DFT results

We ran r²SCAN on one N atom captured by the C monovacancy in columbium carbide (Fm-3m, #225) (N in 6-fold Nb coordination) (remark: not checked against measurements) and found that its binding energy of interstitial N to the vacancy (positive if they attract, without zero-point energy) is 4.83 eV and its binding energy of interstitial N to the vacancy (positive if they attract, with zero-point energy) is 4.89 eV.